Calculated properties

* clean Ru(0001) surface, MoO2Cl2 adsorbed on a full inhibitor layer of butylphosphonic acid (bound by BuPO3H2 → PC4H10O3* + ½ H2; 5.7 per nm²), 1.57 nm² cell: transition-state theory on optB88-vdW//r²SCAN+rVV10 (remark: not checked against measurements; the adsorbed precursor is ionized, so this holds only at about one per cell; the reference layer relaxed to a lower form; with estimated vibrations) activation energy of non-dissociative desorption at 400 °C (Arrhenius) 0.88 eV, 250 °C rate constant for desorption as the intact molecule, as log10(k/s⁻¹) 7.9, 400 °C rate constant for desorption as the intact molecule, as log10(k/s⁻¹) 9.9, 550 °C rate constant for desorption as the intact molecule, as log10(k/s⁻¹) 11.0
* amorphous SiO₂ surface bearing 4.1 OH groups per nm², tricarbonyl(trimethylenemethane)ruthenium adsorbed on a full inhibitor layer of pivalic acid (bound by tBuCOOH + OH* → C5H9O2* + H2O; 2.8 per nm²), less one molecule per cell,, 1.45 nm² cell: transition-state theory on HSE06-D3(BJ)//r²SCAN+rVV10 (remark: not checked against measurements; one patch of a glass that a learned potential made; the slab has a lower form; with estimated vibrations) activation energy of non-dissociative desorption at 250 °C (Arrhenius) 0.64 eV, 150 °C rate constant for desorption as the intact molecule, as log10(k/s⁻¹) 9.9, 250 °C rate constant for desorption as the intact molecule, as log10(k/s⁻¹) 11.4, 350 °C rate constant for desorption as the intact molecule, as log10(k/s⁻¹) 12.4
* amorphous Si3N4 with 4.3 NH2 and 4.3 NH per nm², (cyclopentadienyl)tris(dimethylamido)hafnium adsorbed on a full inhibitor layer of butyltrihydroxysilane (bound by Si(nBu)(OH)3 + NH2* → SiC4H11O3* + NH3; 3.4 per nm²), less one molecule per cell,, 1.16 nm² cell: transition-state theory on HSE06-D3(BJ)//r²SCAN+rVV10 (remark: not checked against measurements; one patch of a glass that a learned potential made; the reference layer relaxed to a lower form; the slab has a lower form; with estimated vibrations) activation energy of non-dissociative desorption at 250 °C (Arrhenius) 1.05 eV, 150 °C rate constant for desorption as the intact molecule, as log10(k/s⁻¹) 6.6, 250 °C rate constant for desorption as the intact molecule, as log10(k/s⁻¹) 9.0, 350 °C rate constant for desorption as the intact molecule, as log10(k/s⁻¹) 10.6
* clean W(110) surface, tetrakis(ethylmethylamido)hafnium adsorbed on a full inhibitor layer of aniline (bound by aniline → C6H6N* + ½ H2; 2.0 per nm²), 1.48 nm² cell: transition-state theory on optB88-vdW//r²SCAN+rVV10 (remark: not checked against measurements; with estimated vibrations) activation energy of non-dissociative desorption at 250 °C (Arrhenius) 1.18 eV, 150 °C rate constant for desorption as the intact molecule, as log10(k/s⁻¹) 6.4, 250 °C rate constant for desorption as the intact molecule, as log10(k/s⁻¹) 9.1, 350 °C rate constant for desorption as the intact molecule, as log10(k/s⁻¹) 10.9
* amorphous Al₂O₃ surface bearing 7.2 OH groups per nm², Mo(CO)6 adsorbed on a full inhibitor layer of (dimethylamino)dimethyl(octyl)silane (bound by SiMe2(nOct)(NMe2) + H* → SiC10H23* + C2H7N; 2.7 per nm²), less one molecule per cell,, 1.11 nm² cell: transition-state theory on rev-vdW-DF2//r²SCAN+rVV10 (remark: not checked against measurements; one patch of a glass that a learned potential made; the slab has a lower form; with estimated vibrations) activation energy of non-dissociative desorption at 250 °C (Arrhenius) 0.39 eV, 150 °C rate constant for desorption as the intact molecule, as log10(k/s⁻¹) 11.7, 250 °C rate constant for desorption as the intact molecule, as log10(k/s⁻¹) 12.6
* clean TiN(100), MoCl5 adsorbed on a full inhibitor layer of 1,3-dimethylimidazol-2-ylidene (bound by IMe → C5H7N2* + ½ H2; 3.4 per nm²), 1.78 nm² cell: transition-state theory on rev-vdW-DF2//r²SCAN+rVV10 (remark: not checked against measurements; with estimated vibrations) activation energy of non-dissociative desorption at 400 °C (Arrhenius) 3.68 eV, 250 °C rate constant for desorption as the intact molecule, as log10(k/s⁻¹) -16.2, 400 °C rate constant for desorption as the intact molecule, as log10(k/s⁻¹) -8.3, 550 °C rate constant for desorption as the intact molecule, as log10(k/s⁻¹) -3.3
* amorphous Ta₂O₅ surface bearing 4.7 OH groups per nm², bis(ethylcyclopentadienyl)ruthenium adsorbed on a full inhibitor layer of aniline (bound by aniline + OH* → C6H6N* + H2O; 3.9 per nm²), 1.27 nm² cell: transition-state theory on HSE06-D3(BJ)//r²SCAN+rVV10 (remark: not checked against measurements; one patch of a glass that a learned potential made; the slab has a lower form; with estimated vibrations) activation energy of non-dissociative desorption at 250 °C (Arrhenius) 0.69 eV, 150 °C rate constant for desorption as the intact molecule, as log10(k/s⁻¹) 10.1, 250 °C rate constant for desorption as the intact molecule, as log10(k/s⁻¹) 11.6, 350 °C rate constant for desorption as the intact molecule, as log10(k/s⁻¹) 12.7
* model native oxide of W: a-WO₃, 4.1 OH nm⁻², bis(ethylcyclopentadienyl)ruthenium adsorbed on a full inhibitor layer of acetic acid (bound by AcOH + OH* → C2H3O2* + H2O; 3.4 per nm²), 1.46 nm² cell: transition-state theory on r²SCAN+rVV10 (remark: not checked against measurements; may be too low, as electrons probably enter the slab's coarsely sampled conduction band; one patch of a glass that a learned potential made; with estimated vibrations) activation energy of non-dissociative desorption at 250 °C (Arrhenius) 0.78 eV, lg(A/s⁻¹) for desorption of the undissociated molecule, T = 250 °C 18.2, 150 °C rate constant for desorption as the intact molecule, as log10(k/s⁻¹) 8.9, 250 °C rate constant for desorption as the intact molecule, as log10(k/s⁻¹) 10.7, 350 °C rate constant for desorption as the intact molecule, as log10(k/s⁻¹) 11.9